Simulation summary

- TiAuZn2 (Fm-3m): PBEsol room-temperature resistivity 52.2 μΩ cm
- HfAu2 intermetallic (P6/mmm, No. 191): r²SCAN (remark: without LO-TO splitting) highest phonon wavenumber at q = 0 (without LO–TO splitting) 165 cm^-1